DFT results

formula, space group, system, functional, remark, result
SiO2/Si3N4, -, N atom (bonded to 3 Si at 1.70 to 1.74 Å; 1.1 Å into the amorphous SiO2 from the interface) in a stack, PBEsol ΔSCF on HSE06 geometries, atoms' shifts narrowly missed their lab check; one small model of the interface; includes this model's interface dipole, N 1s CLS vs. mean BE inside a-Si3N4 0.25 eV; initial-state N 1s core-level shift with respect to the average line position inside the a-Si3N4 -0.17 eV; core-hole screening contribution to the N 1s shift with respect to the average line in the interior of the amorphous Si3N4 0.42 eV
non-crystalline SiO2 carrying 4.1 OH per nm² of surface, -, "N atom (in C6H16NSi; bonded to 2 C and Si; accepting an H bond from O) of reacted SiH3(NiPr2) (split into C6H16NSi (on O) and H (on Si)), adsorbed at a surface density of 0.69 × 10¹⁴ per cm²", r²SCAN ΔSCF on r²SCAN+rVV10 geometries, "not checked against measurements; one small patch, and a learned potential made the glass; the surface is metastable, as it has a lower form; other products may be lower", ΔE_B(N 1s) relative to gaseous SiH3(NiPr2) (reference N bound to 2 C and Si) 0.66 eV; initial-state part of the N 1s shift (relative to N bonded to 2 C and Si in gaseous SiH3(NiPr2)) 1.47 eV; final-state (screening) part of the N 1s shift (relative to N bonded to 2 C and Si in gaseous SiH3(NiPr2)) -0.81 eV
Si3N4 on the polar faces of Al0.25Ga0.75N, -, N atom (bonded to 2 Si at 1.73 Å and 1 Ga at 1.91 Å; 3.7 Å from the defect's centre; 1.2 Å into the amorphous Si3N4 from the interface at the metal face (0001) of Al0.25Ga0.75N) at interstitial H (charge -1; 0.9 Å into the amorphous Si3N4 from the interface at the metal face (0001) of Al0.25Ga0.75N) in a stack, r²SCAN ΔSCF on HSE06 geometries, atoms' shifts narrowly missed their lab check; one small model of the interface; a bond of the stack has broken; includes this model's interface dipole, ΔBE(N 1s) vs. the interior average of defect-free Al0.25Ga0.75N -0.70 eV
"bare cubic TaN(100), distorted", -, "N atom (bonded to 2 C and Si, and to Ta of the surface; one of 2 alike) of intact adsorbed SiMe2(NMe2)2, coverage 0.65 per nm²", RPBE ΔSCF on r²SCAN+rVV10 geometries, "not checked against measurements; the thin slab distorts; the surface is metastable, as it has a lower form; partly dissociated, with a bond stretched by over 18%; the slab is probably too thin, so it may be 0.4 eV off; the hole is probably overscreened in this small cell", work-function-corrected N 1s BE shift (adsorbate-free surface Φ added) relative to N bonded to 2 C and Si in gas-phase Me2Si(NMe2)2 -1.08 eV
SiO2 on polar GaN surfaces, -, N atom (bonded to 3 Ga at 1.84 Å; 0.0 Å from the defect's centre; 1.0 Å into the GaN from the interface at the N face (000-1) of GaN) at an N dangling bond (backed by three Ga) (charge -1; 1.0 Å into the GaN from the interface at the N face (000-1) of GaN) in a stack, PBEsol ΔSCF on HSE06 geometries, atoms' shifts narrowly missed their lab check; one small model of the interface, N 1s core-level shift relative to the same atom in the defect-free structure -2.46 eV; initial-state contribution to the N 1s core-level shift relative to the same atom without the defect -2.02 eV; core-hole screening contribution to the N 1s shift with respect to the same atom in the absence of the defect -0.44 eV
bare Mo(110), -, "N atom (in C6H6N; bonded to H and C, and to 2 Mo of the surface) of the adsorbed product of the step aniline → NHPh* + H* (aniline dissociates at a bond to H), coverage 0.89 per nm²", PBEsol ΔSCF on r²SCAN+rVV10 geometries, not checked against measurements; the product may have lower forms, "core-level N 1s binding-energy shift (relative to N bonded to 2 H and C in gaseous aniline, after adding the adsorbate-free surface's work function) -1.94 eV"
β-silicon nitride, P63/m, "Ge at the N position, charge +1, on the N site with 3 Si at 1.73 Å, atom: N with 3 Si at 1.85 Å and 1 Ge at 2.16 Å, 2.2 Å from the defect", r²SCAN ΔSCF, such values missed their lab check, N 1s core-level shift relative to the same site in the perfect crystal 1.78 eV; ΔE_B(N 1s) relative to the perfect-crystal N site average 1.48 eV; initial-state contribution to the N 1s core-level shift relative to the same site in the perfect crystal 2.39 eV; final-state contribution to the N 1s core-level shift relative to the same site in the perfect crystal -0.61 eV
"bare NiSi(010), in the setting Pnma, whose b is the shortest axis", -, "N atom (bonded to 2 H, and to Si of the surface) of intact adsorbed NH2, coverage 0.89 per nm²", r²SCAN ΔSCF on r²SCAN+rVV10 geometries, "not checked against measurements; the thin slab distorts; the surface is metastable, as it has a lower form", "E_B(N 1s) + Φ(adsorbate-free surface) − E_B(N 1s of N bonded to 3 H in gas-phase NH3) -2.91 eV; initial-state contribution to ΔCEBE(N 1s) w.r.t. N bonded to 3 H in an isolated NH3 molecule, with the work function φ of the adsorbate-free slab added 0.89 eV; core-hole screening part of ΔE_B(N 1s) relative to N coordinated by 3 H in NH3(g), with the adsorbate-free work function Φ added -3.80 eV"